DFT results

| crystal | symmetry | method | result |
|---|---|---|---|
| NiAuSn | P6₃/mmc | r2SCAN+rVV10 | density 12.82 g/cm³; energy above competing phases 193 meV/atom; cohesive energy 4.00 eV/atom; states at Fermi level 0.30 per eV per atom |
| Ti₂Si | I4/mcm | DFT-r2SCAN | density 4.44 g/cm³; energy above competing phases -1 meV/atom; cohesive energy 5.39 eV/atom; states at Fermi level 0.43 per eV per atom |
| CoTeO₄ | P2₁/c | DFT-r2SCAN | density 6.24 g/cm³; energy above competing phases 22 meV/atom; cohesive energy 4.20 eV/atom |
| MoBe₃ | R-3m | DFT-r2SCAN | density 5.31 g/cm³; energy above competing phases 11 meV/atom; cohesive energy 4.51 eV/atom; states at Fermi level 0.19 per eV per atom |